DFT results

Formula, Symmetry, Functional, net magnetic moment μ [Bohr magnetons per atom]
LaCuSn, P63/mmc, r2SCAN meta-GGA, 0.00
rhombohedral Pb₂RbIO₆, "R3, rhombohedral", r²SCAN+rVV10, 0.00
orthorhombic NiC₂N₂, "Fmm2, orthorhombic", r2SCAN meta-GGA, 0.00
rhombohedral ZnCs₂GeCl₆, "R3m, rhombohedral", r²SCAN+rVV10, 0.00